Simulation summary

monoclinic Ba2NaCsI4 (P21/c) | r2SCAN+rVV10 (remark: the crystal is unstable) | decomposition energy for loss of solid I 3.01 eV per I atom
vacancy-ordered double perovskite cesium titanium iodide | rev-vdW-DF2 | decomposition energy for loss of solid I 0.80 eV per I atom